First-principles data

amorphous SiO₂ with free OH at a surface density of 1.4 groups/nm², one impact of a neutral 50 eV Ar atom, incident at 55° from the normal, on a line that passes 1.36 Å from O 3.6 Å below the top and 1.60 Å from O 4.2 Å below the top, slab at 0 K, depths below the host's highest atom, negative above it / r2SCAN molecular dynamics (remark: the total energy wasn't well conserved; one trajectory, not a mean; a learned potential made the glass) / kinetic energy carried by the projectile 0.8 fs into the trajectory: 50.02 eV / kinetic energy carried by the projectile 5 fs into the trajectory: 49.97 eV / kinetic energy carried by the projectile 9.2 fs into the trajectory: 49.78 eV / kinetic energy carried by the projectile 13.4 fs into the trajectory: 49.57 eV / kinetic energy carried by the projectile 17.6 fs into the trajectory: 49.53 eV / kinetic energy carried by the projectile 21.8 fs into the trajectory: 49.57 eV